DFT (LDA) run on B2NP(11-20) in #160, 4.3 Å film finished: specific surface energy = 1.27 J/m2